Si-I, Ga(Si)-Fe(i) complex, charge 0, spin 3/2, about C3v symmetry, nucleus: Si with 4 Si at 2.34 to 2.36 Å, 4.79 Å from the atom with the most spin, mean of 3 alike | HSE06 (remark: the isotropic part lacks core polarization) | smallest-magnitude principal value of the ²⁹Si hyperfine tensor 2.54 MHz | median-magnitude eigenvalue of A(²⁹Si) 3.16 MHz | largest-magnitude principal value of the ²⁹Si hyperfine tensor 3.26 MHz